First-principles data

## Ba2BiTaO6 [C2/m]
HSE06 results
formation energy from the elements: -2.58 eV/atom

## alpha-GeS
r²SCAN results
formation energy from the elements: -0.26 eV/atom
experiment: formation enthalpy -69 kJ/mol (298 K)

## RbLiSb$_{2}$O$_{6}$ [R-3]
r²SCAN+rVV10 results
formation energy from the elements: -1.79 eV/atom

## BaAgO$_{2}$ [Cmcm]
r²SCAN results
formation energy from the elements: -1.57 eV/atom

## P2NCl7 [C2/c]
r²SCAN+D4 results
formation energy from the elements: -0.76 eV/atom

## CsGa$_{3}$ [I-4m2]
PBE results
formation energy from the elements: -0.17 eV/atom

## Gd3MnI3 [P21/m]
PBE results
formation energy from the elements: -0.86 eV/atom

## MgSnN$_{2}$ [I4$_{1}$/amd]
r²SCAN results
formation energy from the elements: -0.41 eV/atom